Simulation summary

Os2Si2Yb (I4/mmm), (101) face, top layer a half-occupied layer of Yb, then Os | r2SCAN | electron work function: 3.81 eV
Gd2O3 (Ia-3) | r2SCAN | ΔE_f: -3.72 eV per atom [measured: formation enthalpy = -1819.6 kJ/mol (298.15 K)]
antifluorite Cl6K2Pt (Fm-3m), (110) face, top layer 2 Cl, then K2PtCl2, from the bulk band edges | r2SCAN+rVV10 | IP: 7.47 eV
zincblende SeZn, Zr on the Zn site | r2SCAN with HSE06 band edges (remark: further charges may be stable) | zero-phonon energy for hole capture at a centre of charge +1: 1.35 eV | reorganization energy for hole capture by the q = +1 defect: 0.32 eV | mean phonon energy ħω for hole capture at q = +1: 25 meV | lower bound on the Huang–Rhys factor S for hole capture in charge state +1: 12.8 | classical NMP hole-capture barrier (initial charge state +1): 0.84 eV | luminescence peak if a centre of charge +1 captures a hole radiatively: 1.03 eV
Cu3Ti-type Cu3Sn, Au at infinite dilution | r2SCAN (remark: it replaces Sn; with a chemical potential of 0.0 eV for the replaced atom) | solution energy E_sol (elemental solute reference): -0.19 eV
Ba4Ti3O10 (Fmm2), Ho on Ba's site, site 8c at 0 0.07 0, in the growth that favours it most | r2SCAN with HSE06 band edges (remark: further charges may be stable) | formation energy with the Fermi level at midgap: -0.69 eV
S4Sc3 (C2/m), (201) face, top layer S, then Sc | r2SCAN | shift of the outer S atoms toward the vacuum, relative to the slab midplane: -0.01 angstrom
Ru3Sb2Zr2 (R3m), (10-11) face, top layer Sb, then Ru, Zr, Ru, Sb and Ru, from the bulk band edges | r2SCAN | electron affinity χ: 3.44 eV
BaCuDyTe3 (Cmcm), (001) face, top layer a half-occupied layer of BaCuTe, then Te, from the bulk band edges | r2SCAN+rVV10 (remark: 4f levels left out) | IP: 4.37 eV
cubic SZn, S-on-Zn antisite | DD-RSH-CAM | luminescence band width at 300 K for capture of a hole by the defect with charge -1: 0.65 eV
As3Ba5 (P63/mcm), (10-11) face, top layer BaAs, then Ba | r2SCAN+rVV10 | electron work function: 2.46 eV
Sr3SiO (Pnma), La on Sr's site, site 4c at 0.01 0.25 0.06, in the growth that favours it most | r2SCAN+rVV10 with HSE06 band edges | formation energy with the Fermi level at midgap: 0.01 eV
B4BaBi2O10 (P21/c), missing Ba atom | HSE06 | ε(+2/-2) − E_v: 0.79 eV | E_c − ε(+2/-2): 3.91 eV
O2Te (Fdd2), self-trapped hole (STH) | r2SCAN | self-trapping energy E_ST: 0.46 eV | E_t − E_v: 1.45 eV | lattice distortion energy: 0.99 eV | barrier height for site-to-site hopping: 0.25 eV
BaO4Ru (P21/c), (001) face, top layer a half-occupied layer of O, then Ba | r2SCAN | local moment on the ruthenium atoms nearest the surface: 0.79 Bohr magnetons
Ca3WO6 (P21/c), O vacancy, site 4e at 0.17 0.18 0.45 | HSE06 (remark: further charges may be stable) | ε(+2/+1) − E_v: 3.89 eV | E_c − ε(+2/+1): 0.85 eV | ε(+1/0) − E_v: 4.03 eV | E_c − ε(+1/0): 0.71 eV